DFT results

## CoNi4Pd (P4mm)
DFT-r2SCAN results
B0: 209 GPa

## Al2Co2Ti (R3m)
DFT-PBEsol results
B0: 142 GPa

## BaSiSr (F-43m)
DFT-PBEsol results
B0: 26 GPa

## Ir4Pt5 (I4/mmm)
MACE-MPA-0 (machine-learned potential) results
B0: 299 GPa

## As3PPd2Sr (Imm2)
DFT-r2SCAN results
B0: 81 GPa

## SrZnBiH (P3m1)
DFT-PBEsol results
B0: 43 GPa

## CuGa3La (Fmm2)
DFT-r2SCAN results
B0: 86 GPa

## AlGa3InIrNd (Fmmm)
SevenNet-l3i5 (machine-learned potential) results
remark: not the ground state
B0: 88 GPa

## Cl6Fr2InSc (Fm-3m)
DFT-PBEsol results
B0: 21 GPa

## ordered Hg0.5Zn0.5S (Cm)
MACE-MPA-0 (machine-learned potential) results
B0: 58 GPa

## RuRh2Pd (R-3m)
DFT-PBEsol results
B0: 277 GPa

## La2Rh2Pd (Immm)
DFT-PBEsol results
B0: 109 GPa

## NaNbO7ScV (P1)
PET-OMat-S (machine-learned potential) results
B0: 79 GPa

## Y2GaGe2 (C2/m)
DFT-r2SCAN results
B0: 80 GPa

## CFe2La2Si2 (C2/m)
DFT-r2SCAN results
B0: 100 GPa

## ordered Mg2In2.5Ga0.5 (P-1)
PET-OMat-S (machine-learned potential) results
B0: 42 GPa

## Ca2Pb2Te3S (I4/mmm)
DFT-r2SCAN results
B0: 44 GPa

## AgAu5HgInMg4 (P2/m)
PET-MAD-S 1.6 (machine-learned potential) results
B0: 80 GPa

## GeS2Se4Sn2 (C2/m)
rVV10 results
B0: 37 GPa

## CdSTe3Zn3 (Amm2)
MACE-MPA-0 (machine-learned potential) results
B0: 47 GPa

## AlN4ScSnZn (Pm)
DFT-PBEsol results
B0: 156 GPa

## CuFe4Hf5 (P4/mmm)
DFT-PBEsol results
B0: 176 GPa

## GeMgO4Zn (Cm)
SevenNet-0+D3(BJ) (machine-learned potential) results
B0: 97 GPa

## Nb3V3Pt2 (R32)
MACE-MPA-0 (machine-learned potential) results
B0: 202 GPa